CaLaGa2 (#225); r2SCAN; electrons per atom (filled shells, Ga 4p): 2.2; band centre from the Fermi level (filled shells, Ga 4p): -1.51 eV
Ba2VCl6 (#14); r²SCAN+U+rVV10 shifted to the HSE06 gap; refractive index at long wavelengths: 1.78; electronic permittivity: 3.18; refractive index at 589 nm: 1.81; birefringence at long wavelengths: 0.022; birefringence at 589 nm: 0.023; Abbe number: 44
LaZrRh2 (#123); r2SCAN; formation energy: -0.74 eV per atom
Tm3Rh4Ge13 (Pm-3n); r2SCAN; field gradient Vzz (Rh): 1.83 ×10²¹ V/m²; field gradient's asymmetry (Rh): 0.00
CsErSe2 (R-3m); r²SCAN+rVV10; electron density of states mass: 1.1 m_e; effective density of conduction states at 300 K: 3e+19 per cm³; distance to the next conduction band: 1.88 eV; hole mass: 0.71 m_e; hole density of states mass: 1.5 m_e; effective density of valence states at 300 K: 4.5e+19 per cm³
Rb3LiPu2O6 (C2/m); r2SCAN; energy above hull: 43 meV/atom; cohesive energy: 4.79 eV/atom; density: 6.86 g/cm³; formation energy with spin-orbit coupling: -2.536 eV/atom
Sc3IrAl3Ge2 (P-62m); r2SCAN; mean Bader basin volume (Sc): 11.5 Å³; mean Bader basin volume (Ir): 37.5 Å³; mean Bader basin volume (Al): 8.3 Å³; mean Bader basin volume (Ge): 29.9 Å³
PbAtBr2 (#12); r²SCAN+rVV10; band centre from the valence band top (filled shells, Br 4p): -2.43 eV
Ba6Zn2In (Immm); r2SCAN; magnetisation: 0.023 T; spin polarisation at Fermi level: -6 %
Zr3FeRh2 (#123); r2SCAN; magnetic moment: 0.18 μB per atom
SrCa2Ir (#62); r2SCAN; states at Fermi level with spin-orbit coupling: 0.55 per eV per atom
RhCu4Zn5 (P4/mmm); r2SCAN; interband ε2 (0.5 eV): 93; interband ε2 (0.75 eV): 59; interband ε2 (1 eV): 34; interband ε2 (1.25 eV): 20; interband ε2 (1.5 eV): 15; interband ε2 (2 eV): 8.5